First-principles data

| crystal | symmetry | system | theory | remark | enthalpy of formation [eV atom⁻¹] |
|---|---|---|---|---|---|
| ZrPtSe4 | P2/m, No. 10 | 2D sheet, layer number N = 1 | DFT (LDA) | doubtful: it includes the strain energy of another functional's geometry | -0.7 |